Q: What does r2SCAN+rVV10 give for the reaction N-H* + Ru(acac)3 → N-Ru(acac)2* + Hacac (Ru(acac)3 = tris(acetylacetonato)ruthenium) on AlN(0001), with NH2 on three in four of the top Al atoms and NH3 on the rest (1.00 nm² cell) (remark: the polar slab has an unscreened field)?
A: The length of the new Ru-N bond in the product is 1.99 Å.